Simulation summary

Within HISS, a Ga vacancy near the interface of amorphous Al2O3 on β-Ga2O3(-201) (β-Ga2O3, d = 2.3 Å from interface 1) (remark: one site in one model; shallow levels aren't counted; includes a wider rearrangement of the stack) is found to have a favoured charge state q at EF = E_VBM of β-Ga2O3 of 2 e and a thermodynamically stable charge state with Fermi level at the conduction band edge of β-Ga2O3 of -3 e.

Within PBEsol (partly with r2SCAN force constants) + T-matrix and Boltzmann transport, an As atom occupying an O lattice site in wurtzite BeO (neutral charge state, 1 unpaired electron, defect concentration 1 × 10²⁰ cm⁻³) (remark: the same calculation in r2SCAN missed its lab check; leaves out scattering by the defect's spin or reorientation; from a small supercell, whose images affect the defect strongly; rough, as an atom is too loosely held to be harmonic) is found to have a mean phonon-defect scattering rate at 3 THz (force-constant perturbation only) of 94 ns⁻¹, a mean phonon-defect scattering rate at 4 THz (force-constant perturbation only) of 52 ns⁻¹, a mean phonon-defect scattering rate at 6 THz (force-constant perturbation only) of 63 ns⁻¹, a mean phonon-defect scattering rate at 8 THz (force-constant perturbation only) of 190 ns⁻¹, a mean phonon-defect scattering rate at 12 THz (force-constant perturbation only) of 150 ns⁻¹ and a mean phonon-defect scattering rate at 16 THz (force-constant perturbation only) of 150 ns⁻¹.